DFT results

* O12 Ru3 Sr1 [R3c, no. 161]: r2SCAN (remark: has imaginary modes; without LO-TO splitting) highest zone-center phonon frequency 969 cm-1
* Sn3(PO4)2 [P21/c]: r2SCAN (remark: without LO-TO splitting) highest zone-center phonon frequency 1137 cm-1